First-principles data

| crystal | case | functional | remark | result |
|---|---|---|---|---|
| slab model of the orthorhombic Pbcn Hf0.5Zr0.5O2 (101) surface (free-standing, 3 cation layers) | indexed on a 4.9 × 5.7 × 5.2 Å cell, Hf and Zr in alternate planes, bare | r2SCAN+rVV10 | not checked against measurements; the film left that phase as it relaxed, and what it became depends on the search | average bond length of 2-fold coordinated O at the surface with the higher vacuum level 2.08 angstrom; mean net atomic charge from Bader analysis for oxygen bonded to 2 cations at the surface with the higher vacuum energy level -1.33 e; average bond length of 3-fold coordinated O at the surface with the higher vacuum level 2.13 angstrom; mean net atomic charge from Bader analysis for oxygen bonded to 3 cations at the surface with the higher vacuum energy level -1.32 e |
| substrate-free HfO2 film 2 cation layers thick, cut parallel to the (001) plane of the tetragonal P42/nmc crystal | indexed on a 3.6 × 3.6 × 5.2 Å cell, in-plane lattice relaxed, with areas as cut, bare, held to its symmetry | r2SCAN+rVV10 | not checked against measurements; keeps its phase only while its symmetry is held | ⟨M–O⟩ bond length of 2-coordinated surface O atoms 1.95 angstrom; mean Bader charge q_B of μ_2-O at the surface -1.22 e; ⟨M–O⟩ bond length of 4-coordinated surface O atoms 2.21 angstrom; mean Bader charge q_B of μ_4-O at the surface -1.37 e |
| free-standing (100) slab of monoclinic (P21/c) ZrO2 with 7 cation layers | bare | r2SCAN+rVV10 | not checked against measurements | average bond length of 2-fold coordinated O at the surface with the higher vacuum level 1.98 angstrom; mean net atomic charge from Bader analysis for oxygen bonded to 2 cations at the surface with the higher vacuum energy level -1.21 e; average bond length of 4-fold coordinated O at the surface with the higher vacuum level 2.25 angstrom; mean net atomic charge from Bader analysis for oxygen bonded to 4 cations at the surface with the higher vacuum energy level -1.39 e |